Crystal & Case & Method & Remark & Bond dissociation energy (BDE) at 0 K [eV] \\
\hline
cleavage of the CF₂CN–CF₃ bond in gas-phase C₂F₅CN & parent molecule: pentafluoropropionitrile & ωB97M-V//ωB97X-D3(BJ) & not checked against measurements & 3.74 \\
F atom loss from gaseous GaH₂F to form GaH₂ & - & ωB97M-V//ωB97X-D3(BJ) & not checked against measurements & 5.65 \\